Calculated properties

compound  space group  system  functional  remark  result
La4Y2C3Se3  C2/m  -  HSE06  -  directional harmonic mean hole mass ⟨1/m_h*⟩⁻¹ 0.362 m_0
C4 Mo2 Nb1 Ti1  C2/m  (010)-oriented surface, 7.7 Å thick layer  PBEsol  -  near-Fermi-level density of states (DOS, window half-width ≈ 0.2 eV) 0.613 states/eV per atom
Sc3MnC3  Cmcm  (001) surface, 11.7 Å film  r2SCAN  -  mean nearest-neighbour distance 1.986 Å; z_max − z_min of the slab's atomic positions 9.507 Å; shortest interatomic distance 1.764 Å
C1 Fe1 Ga1 Mn2  P4/mmm  neutral Fe-on-Ga antisite, 30-atom cell, μ_i = μ_i(pure element)  HSE06  doubtful: it includes the strain energy of another functional's geometry  ΔE_f 0.67 eV
Sn2 Sr5  C2/c  (001)-oriented surface, 12.6 Å thick layer  HSE06  doubtful: this k-mesh is coarse for a metal  vacuum work function 3.05 eV
Ba2 H2 Se1 Te3 Y2  Fmmm  -  HSE06  -  crystallographic density D_x 5.083 g/cc; mean nearest-neighbour distance 2.768 Å; unit-cell edge length a 8.690 Å; length of lattice vector b 11.57 Å; unit-cell edge length c 11.91 Å; Se–neighbour distance averaged over the 2 closest atoms 2.776 Å
C2 N3 Ti3 Zr2  C2/m  (100)-oriented surface, 4.5 Å thick layer  r2SCAN  -  near-Fermi-level density of states (DOS, window half-width ≈ 0.2 eV) 0.495 states/eV per atom
Ag2 La3 Zn1  P4/mmm  -  r²SCAN+SOC  -  near-Fermi-level density of states (DOS, window half-width ≈ 0.2 eV) 0.854 states/eV per atom
Ba3 Ca1 Sr3  P63/m  -  r²SCAN+rVV10+SOC  -  near-Fermi-level density of states (DOS, window half-width ≈ 0.4 eV) 1.476 states/eV per atom
Rh2 Ru1  P-3m1  (11-20)-oriented surface, 5.3 Å thick layer  MS-PBEl  -  vacuum work function 4.56 eV
Nb1 O8 Ti1 W2  Cmm2  (010)-oriented surface, 6.9 Å thick layer  LDA  -  theoretical E_gap 0.00 eV
PdAgS4  P2/c  (010) surface, 3.9 Å film  r2SCAN  -  surface formation energy 0.20 J m-2
Sc3Pd12Sn  P4/mmm  neutral Pd vacancy (site 3 of 5), 32-atom cell, from the pure elements  PBEsol  -  ΔE_f 2.08 eV
Co1 Cu1 Ni2  I4/mmm  (100)-oriented surface, 3.5 Å thick layer  mTASK  -  vacuum work function 4.30 eV
Ni1 Sc1 Y2 Zn2  P2/m  -  v2-sregTM  -  near-Fermi-level density of states (DOS, window half-width ≈ 0.4 eV) 0.737 states/eV per atom
Pt5 Sc2 Zn1  Pbam  (100)-oriented surface, 8.3 Å thick layer  r²SCAN+SOC  doubtful: it includes the strain energy of another functional's geometry  surface formation energy 2.10 J m-2
Al1 Ga1 Se3  R3c  (11-20)-oriented surface, 6.4 Å thick layer  GW (G₀W₀@r²SCAN)  doubtful: the cells may differ in a second way, such as a distortion that only some of them made, so their differences needn't come from the stated change  theoretical E_gap 2.36 eV
CsCl-type LaIn  Pm-3m  neutral La-on-In antisite, supercell of 32 atoms, under indium-rich conditions  vdW-DF-cx  doubtful: it includes the strain energy of another functional's geometry  ΔE_f 2.35 eV
Nb1 S10 Sn2 Ti2  C2/m  sheet, 2-layer slab  r²SCAN+D3(BJ)  -  mean nearest-neighbour distance 2.439 Å; thickness between the outermost atoms 8.809 Å; average interlayer spacing 5.810 Å
MoN  P63/mmc  Ce substituting for Mo (site 1 of 2), 1 in 16  HSE06  -  near-Fermi-level density of states (DOS, window half-width ≈ 0.4 eV) 0.292 states/eV per atom
PbGeI4  C2/m  sheet, 1 layer  r2SCAN  -  theoretical E_gap 2.60 eV
Ag1 Cs2 S4 V1  Fddd  (010)-oriented surface, 17.4 Å thick layer  r2SCAN  -  theoretical direct gap E_g,dir 1.097 eV
Cu1 Ge2 Ni3 Si2 Sr4  Fmm2  -  MACE-MPA-0 (machine-learned potential)  -  shear modulus (VRH average) 18.58 GPa; isotropic Young's modulus in the Voigt–Reuss–Hill (VRH) scheme 45.65 GPa; highest zone-center phonon frequency of the computed cell 294.3 cm^-1; Poisson's ratio from the Hill-averaged bulk and shear moduli 0.229; longitudinal sound velocity v_l (polycrystalline) 3.362 km s⁻¹; S-wave velocity of the polycrystalline material 1.994 km s⁻¹
YSc2InN4  P2/m  neutral N vacancy (next to 2 In, 3 Sc and 1 Y), 32-atom cell, from the pure elements  r2SCAN  -  ΔE_f 2.99 eV
V4Cr5  I4/mmm  (110) surface, 12.2 Å film  HSE06  -  vacuum work function 4.94 eV
monoclinic AlNbO4  -  substitutional Fe impurity at the Al site, dopant: Fe, 25%  DSH  -  theoretical max. energy gap near E_F 6.216 eV; theoretical ε(lowest unoccupied) − ε(highest occupied) 6.216 eV; total spin moment m_s of the cell 5 μB; highest spin moment of any atom 4.432 μB
BaRhTeO6  P312  (11-20) surface, 5.2 Å film  r2SCAN  -  electron affinity (EA) 5.14 eV
Co1 Mn1 Ru1 Si1  F-43m  (110)-oriented surface, 8.1 Å thick layer  PBEsol  -  mean nearest-neighbour distance 2.406 Å; z_max − z_min of the slab's atomic positions 6.372 Å; shortest interatomic distance 2.316 Å
H6 Li1 Na2 Rh1  P-3m1  substitutional Cd impurity at the Na site, 1 of 6 replaced  HSE06  -  theoretical max. energy gap near E_F 3.324 eV; theoretical ε(lowest unoccupied) − ε(highest occupied) 0.000 eV
C1 Cs1  Pnma  substitutional B impurity at the C site (6-fold site), 1 of 16 replaced  AM05  doubtful: it includes the strain energy of another functional's geometry  ΔE_sub 1.99 eV
Ga2 S1 Te2  Imm2  neutral native S interstitial, 35-atom cell, μ_i = μ_i(pure element)  r2SCAN  -  ΔE_f 1.06 eV
Co5 Fe1 Ga2  I4/mmm  neutral vacant Fe site, supercell of 32 atoms  PBEsol  -  near-Fermi-level density of states (DOS, window half-width ≈ 0.4 eV) 0.917 states/eV per atom; spin polarization ratio near the Fermi energy -50.80 %; total spin moment m_s of the cell 32.4 μB; highest spin moment of any atom 2.739 μB